DFT results

When an H atom (neighbours Zn at 1.70 Å (which has 4 O), Ga at 1.86 Å (5 O); nearest O at 2.43 and 2.57 Å) at interstitial H (charge -1; as H on metal; nearest metals Zn at 1.7 Å, Ga at 1.9 Å, In at 3.0 Å, In at 3.3 Å and Zn at 3.4 Å) in non-crystalline InGaZnO4 is calculated with HSE06 on r2SCAN geometries (remark: such values missed their lab check, which had only other elements; a learned potential made the glass; usually not the lowest form at this charge), the quadrupole coupling C_Q of ²H is 0.039 MHz and the field-gradient asymmetry η is 0.86.
We ran LAK on r2SCAN geometries on an H atom (neighbours Ga at 1.55 Å (which has 3 O); nearest O at 2.51 and 2.59 Å) at an O vacancy holding one H (charge -1; as H on metal; the missing O was bonded to 3 Ga; nearest metals In at 1.6 Å, Zn at 1.7 Å, In at 2.6 Å, Ga at 2.7 Å and Zn at 3.9 Å) in amorphous In-Ga-Zn-O (In:Ga:Zn = 1:2:1) (remark: such values missed their lab check, which had only other elements; a learned potential made the glass; metals trap two of the electrons, and in HSE06 such forms are almost never as stable as charge +1) and found that its quadrupole coupling C_Q of ²H is 0.083 MHz and its field-gradient asymmetry η is 0.02.
When an H atom (neighbours In at 1.94 Å (which has 4 O), In at 1.96 Å (5 O); nearest O at 2.64 and 2.67 Å) at an O vacancy holding two H (charge +2; as one H on metal and a hydroxyl; the missing O was bonded to 4 In; nearest metals In at 2.0 Å, In at 2.1 Å, In at 2.7 Å, In at 2.8 Å and In at 3.8 Å) in non-crystalline In2O3 is calculated with HSE06 on r2SCAN geometries (remark: such values missed their lab check, which had only other elements; a learned potential made the glass), the quadrupole coupling C_Q of ²H is 0.054 MHz and the field-gradient asymmetry η is 0.21.
When an H atom (neighbours Ga at 1.59 Å (which has 4 O), Ga at 2.15 Å (3 O); nearest O at 2.46 and 2.61 Å) at an O vacancy holding one H (charge -1; as H on metal; the missing O was bonded to 3 Ga; nearest metals Ga at 1.5 Å, Ga at 1.7 Å, Ga at 1.9 Å, Ga at 3.3 Å and Ga at 3.5 Å) in amorphous GaZnO_x (Ga/Zn = 5/1) is calculated with r2SCAN (remark: such values missed their lab check, which had only other elements; a learned potential made the glass; metals trap two of the electrons, and in HSE06 such forms are almost never as stable as charge +1), the quadrupole coupling C_Q of ²H is 0.066 MHz and the field-gradient asymmetry η is 0.13.
We ran r2SCAN on an H atom (neighbours Ga at 1.62 Å (which has 3 O), In at 2.08 Å (5 O); nearest O at 2.61 and 2.65 Å) at an O vacancy holding one H (charge -1; as H on metal; the missing O was bonded to 2 In, 1 Ga and 1 Zn; nearest metals In at 1.5 Å, In at 1.8 Å, In at 2.6 Å, In at 2.8 Å and Ga at 3.4 Å) in amorphous In-Ga-Zn-O (In:Ga:Zn = 2:3:1) (remark: such values missed their lab check, which had only other elements; a learned potential made the glass; metals trap two of the electrons, and in HSE06 such forms are almost never as stable as charge +1) and found that its quadrupole coupling C_Q of ²H is 0.078 MHz and its field-gradient asymmetry η is 0.10.
We ran HSE06 on r2SCAN geometries on an H atom (of a hydroxyl; nearest O at 0.973 and 1.93 Å; its O has Zn at 1.97 Å (which has 4 O), Zn at 1.98 Å (4 O), Zn at 2.26 Å (4 O)) at interstitial H (charge -1; as a hydroxyl; nearest metals Zn at 2.5 Å, Ga at 2.6 Å, Zn at 2.6 Å, Zn at 2.6 Å and Zn at 2.6 Å) in amorphous GaZnO_x (Ga/Zn = 1/1) (remark: such values missed their lab check, which had only other elements; a learned potential made the glass; it may ionize in a larger cell; metals trap two of the electrons, and in HSE06 such forms are almost never as stable as charge +1; includes a lasting rearrangement of the glass) and found that its quadrupole coupling C_Q of ²H is 0.268 MHz and its field-gradient asymmetry η is 0.02.
We ran r2SCAN on an H atom (of a hydroxyl; nearest O at 0.966 and 2.62 Å; its O has Zn at 1.91 Å (which has 4 O), Zn at 2.05 Å (5 O)) at interstitial H (charge -1; as a hydroxyl; nearest metals Zn at 2.5 Å, Zn at 2.6 Å, Ga at 2.9 Å, In at 3.4 Å and Ga at 3.5 Å) in amorphous In-Ga-Zn-O (In:Ga:Zn = 1:1:2) (remark: such values missed their lab check, which had only other elements; a learned potential made the glass; metals trap two of the electrons, and in HSE06 such forms are almost never as stable as charge +1) and found that its quadrupole coupling C_Q of ²H is 0.303 MHz and its field-gradient asymmetry η is 0.06.
When an H atom (of a hydroxyl; nearest O at 0.973 and 2.82 Å; its O has Zn at 1.94 Å (which has 4 O), Zn at 2.07 Å (4 O), In at 2.38 Å (6 O)) at interstitial H (charge -1; as a hydroxyl; nearest metals In at 2.4 Å, Zn at 2.5 Å, Zn at 2.6 Å, Zn at 2.8 Å and Zn at 2.9 Å) in amorphous In-Zn oxide (In:Zn = 1:3) is calculated with HSE06 on r2SCAN geometries (remark: such values missed their lab check, which had only other elements; a learned potential made the glass; it may ionize in a larger cell; metals trap two of the electrons, and in HSE06 such forms are almost never as stable as charge +1; includes a lasting rearrangement of the glass), the quadrupole coupling C_Q of ²H is 0.275 MHz and the field-gradient asymmetry η is 0.03.
We ran LAK on r2SCAN geometries on an H atom (neighbours In at 1.88 Å (which has 5 O), In at 2.00 Å (5 O); nearest O at 2.58 and 2.69 Å) at an O vacancy holding one H (charge +1; as H on metal; the missing O was bonded to 2 In and 1 Ga; nearest metals In at 1.8 Å, In at 2.0 Å, Ga at 2.8 Å, In at 3.6 Å and Ga at 3.7 Å) in amorphous In-Ga oxide (In:Ga = 1:1) (remark: such values missed their lab check, which had only other elements; a learned potential made the glass; includes a lasting rearrangement of the glass) and found that its quadrupole coupling C_Q of ²H is 0.040 MHz and its field-gradient asymmetry η is 0.66.
When an H atom (neighbours Zn at 1.64 Å (which has 3 O), In at 2.05 Å (4 O); nearest O at 2.51 and 2.68 Å) at interstitial H (charge -1; as H on metal; nearest metals Zn at 1.6 Å, In at 2.0 Å, Zn at 2.8 Å, Zn at 3.5 Å and Zn at 3.6 Å) in amorphous In-Ga-Zn oxide (In:Ga:Zn = 2:1:2) is calculated with LAK on r2SCAN geometries (remark: such values missed their lab check, which had only other elements; a learned potential made the glass; usually not the lowest form at this charge), the quadrupole coupling C_Q of ²H is 0.045 MHz and the field-gradient asymmetry η is 0.70.
When an H atom (of a hydroxyl; nearest O at 0.969 and 2.16 Å; its O has Ga at 2.07 Å (which has 5 O), In at 2.27 Å (5 O), In at 2.35 Å (6 O)) at interstitial H (charge -1; as a hydroxyl; nearest metals Ga at 2.4 Å, In at 2.6 Å, In at 2.7 Å, In at 3.2 Å and In at 3.2 Å) in amorphous In-Ga-Zn-O (In:Ga:Zn = 2:2:1) is calculated with r2SCAN (remark: such values missed their lab check, which had only other elements; a learned potential made the glass; metals trap two of the electrons, and in HSE06 such forms are almost never as stable as charge +1; includes a lasting rearrangement of the glass), the quadrupole coupling C_Q of ²H is 0.289 MHz and the field-gradient asymmetry η is 0.05.
We ran HSE06 on r2SCAN geometries on an H atom (neighbours Ga at 1.54 Å (which has 3 O); nearest O at 2.65 and 2.83 Å) at an O vacancy holding two H (charge 0; as two H on metals; the missing O was bonded to 1 In and 2 Ga; nearest metals Ga at 1.9 Å, In at 2.4 Å, In at 3.1 Å, Ga at 3.3 Å and Ga at 3.4 Å) in amorphous InGaO_x (In/Ga = 1/2) (remark: such values missed their lab check, which had only other elements; a learned potential made the glass; includes a lasting rearrangement of the glass) and found that its quadrupole coupling C_Q of ²H is 0.079 MHz and its field-gradient asymmetry η is 0.09.
We ran r2SCAN on an H atom (of a hydroxyl; nearest O at 0.977 and 2.32 Å; its O has In at 2.29 Å (which has 6 O), In at 2.32 Å (5 O), In at 2.37 Å (4 O)) at interstitial H (charge -1; as a hydroxyl; nearest metals In at 2.7 Å, In at 2.8 Å, In at 2.8 Å, Ga at 2.9 Å and Zn at 3.3 Å) in amorphous In-Ga-Zn oxide (In:Ga:Zn = 3:1:2) (remark: such values missed their lab check, which had only other elements; a learned potential made the glass; it may ionize in a larger cell; metals trap two of the electrons, and in HSE06 such forms are almost never as stable as charge +1) and found that its quadrupole coupling C_Q of ²H is 0.271 MHz and its field-gradient asymmetry η is 0.01.
When an H atom (of a hydroxyl; nearest O at 0.968 and 2.75 Å; its O has Ga at 1.94 Å (which has 5 O), Zn at 2.03 Å (4 O)) at interstitial H (charge +1; as a hydroxyl; nearest metals Ga at 2.5 Å, Zn at 2.5 Å, Zn at 2.6 Å, Zn at 2.7 Å and In at 2.8 Å) in amorphous In-Ga-Zn oxide (In:Ga:Zn = 1:1:4) is calculated with r2SCAN (remark: such values missed their lab check, which had only other elements; a learned potential made the glass), the quadrupole coupling C_Q of ²H is 0.297 MHz and the field-gradient asymmetry η is 0.06.
When an H atom (neighbours In at 1.89 Å (which has 5 O), In at 1.99 Å (4 O); nearest O at 2.38 and 2.48 Å) at interstitial H (charge -1; as H on metal; nearest metals In at 1.9 Å, In at 2.0 Å, In at 2.7 Å, Zn at 2.9 Å and In at 3.2 Å) in amorphous In-Ga-Zn-O (In:Ga:Zn = 3:1:1) is calculated with r2SCAN (remark: such values missed their lab check, which had only other elements; a learned potential made the glass; usually not the lowest form at this charge; includes a lasting rearrangement of the glass), the quadrupole coupling C_Q of ²H is 0.034 MHz and the field-gradient asymmetry η is 0.77.
We ran LAK on r2SCAN geometries on an H atom (neighbours In at 1.85 Å (which has 5 O), In at 1.97 Å (5 O); nearest O at 2.46 and 2.50 Å) at an O vacancy holding one H (charge -1; as H on metal; the missing O was bonded to 4 In; nearest metals Ga at 1.7 Å, In at 1.7 Å, In at 1.8 Å, In at 3.2 Å and Zn at 3.6 Å) in amorphous In-Ga-Zn-O (In:Ga:Zn = 4:1:1) (remark: such values missed their lab check, which had only other elements; a learned potential made the glass; it may ionize in a larger cell; metals trap two of the electrons, and in HSE06 such forms are almost never as stable as charge +1) and found that its quadrupole coupling C_Q of ²H is 0.063 MHz and its field-gradient asymmetry η is 0.05.
When an H atom (neighbours In at 1.84 Å (which has 4 O), In at 2.16 Å (4 O), In at 2.35 Å (5 O), In at 2.41 Å (5 O); nearest O at 2.50 and 2.56 Å) at an O vacancy holding two H (charge +2; as one H on metal and a hydroxyl; the missing O was bonded to 4 In; nearest metals In at 1.9 Å, In at 2.2 Å, In at 2.3 Å, In at 2.3 Å and Zn at 3.5 Å) in amorphous InZnO_x (In/Zn = 1/1) is calculated with LAK on r2SCAN geometries (remark: such values missed their lab check, which had only other elements; a learned potential made the glass), the quadrupole coupling C_Q of ²H is 0.039 MHz and the field-gradient asymmetry η is 0.10.
We ran HSE06 on r2SCAN geometries on an H atom (neighbours Ga at 1.64 Å (which has 3 O), Zn at 1.68 Å (3 O); nearest O at 2.62 and 2.64 Å) at an O vacancy holding two H (charge +2; as one H on metal and a hydroxyl; the missing O was bonded to 1 In, 1 Ga and 1 Zn; nearest metals Zn at 1.7 Å, Ga at 2.0 Å, In at 2.8 Å, Zn at 3.3 Å and Zn at 3.3 Å) in amorphous In-Ga-Zn-O (In:Ga:Zn = 5:1:6) (remark: such values missed their lab check, which had only other elements; a learned potential made the glass) and found that its quadrupole coupling C_Q of ²H is 0.088 MHz and its field-gradient asymmetry η is 0.24.
We ran HSE06 on r2SCAN geometries on an H atom (of a hydroxyl; nearest O at 0.973 and 2.06 Å; its O has Zn at 2.02 Å (which has 5 O), Zn at 2.03 Å (4 O), In at 2.45 Å (6 O)) at interstitial H (charge +1; as a hydroxyl; nearest metals Zn at 2.4 Å, In at 2.5 Å, Zn at 2.5 Å, In at 2.6 Å and In at 2.6 Å) in amorphous In-Ga-Zn-O (In:Ga:Zn = 4:2:3) (remark: such values missed their lab check, which had only other elements; a learned potential made the glass) and found that its quadrupole coupling C_Q of ²H is 0.275 MHz and its field-gradient asymmetry η is 0.04.
When an H atom (neighbours In at 1.85 Å (which has 5 O); nearest O at 2.54 and 2.59 Å) at interstitial H (charge -1; as H on metal; nearest metals In at 1.9 Å, Ga at 2.4 Å, In at 2.6 Å, Ga at 2.9 Å and In at 3.0 Å) in amorphous InGaO_x (In/Ga = 2/1) is calculated with r2SCAN (remark: such values missed their lab check, which had only other elements; a learned potential made the glass; usually not the lowest form at this charge), the quadrupole coupling C_Q of ²H is 0.043 MHz and the field-gradient asymmetry η is 0.15.
We ran r2SCAN on an H atom (neighbours Ga at 1.60 Å (which has 4 O), Ga at 2.14 Å (5 O), Ga at 2.19 Å (4 O); nearest O at 2.54 and 2.56 Å; H at 2.15 Å) at an O vacancy holding two H (charge 0; as two H on metals; the missing O was bonded to 3 Ga; nearest metals Ga at 1.7 Å, Ga at 1.9 Å, Ga at 2.1 Å, Ga at 2.9 Å and Ga at 3.2 Å) in non-crystalline Ga2O3 (remark: such values missed their lab check, which had only other elements; a learned potential made the glass) and found that its quadrupole coupling C_Q of ²H is 0.070 MHz and its field-gradient asymmetry η is 0.20.
When an H atom (of a hydroxyl; nearest O at 1.008 and 1.60 Å; its O has In at 2.13 Å (which has 6 O), In at 2.25 Å (6 O), In at 2.34 Å (6 O)) at interstitial H (charge +1; as a hydroxyl; nearest metals Zn at 2.2 Å, In at 2.6 Å, In at 2.7 Å, In at 2.8 Å and In at 2.9 Å) in amorphous In-Ga-Zn-O (In:Ga:Zn = 10:1:1) is calculated with r2SCAN (remark: such values missed their lab check, which had only other elements; a learned potential made the glass), the quadrupole coupling C_Q of ²H is 0.172 MHz and the field-gradient asymmetry η is 0.08.
When an H atom (neighbours Zn at 1.58 Å (which has 4 O); nearest O at 2.56 and 2.56 Å) at interstitial H (charge -1; as H on metal; nearest metals Zn at 1.6 Å, Ga at 2.2 Å, Zn at 2.7 Å, Ga at 2.9 Å and In at 3.0 Å) in amorphous In-Ga-Zn-O (In:Ga:Zn = 1:3:2) is calculated with r2SCAN (remark: such values missed their lab check, which had only other elements; a learned potential made the glass; usually not the lowest form at this charge), the quadrupole coupling C_Q of ²H is 0.069 MHz and the field-gradient asymmetry η is 0.07.
We ran LAK on r2SCAN geometries on an H atom (of a hydroxyl; nearest O at 0.975 and 1.86 Å; its O has Zn at 2.05 Å (which has 5 O), In at 2.16 Å (6 O), In at 2.63 Å (6 O)) at interstitial H (charge +1; as a hydroxyl; nearest metals Zn at 2.4 Å, Ga at 2.5 Å, In at 2.6 Å, In at 2.9 Å and Ga at 3.0 Å) in amorphous In-Ga-Zn-O (In:Ga:Zn = 3:2:1) (remark: such values missed their lab check, which had only other elements; a learned potential made the glass) and found that its quadrupole coupling C_Q of ²H is 0.260 MHz and its field-gradient asymmetry η is 0.05.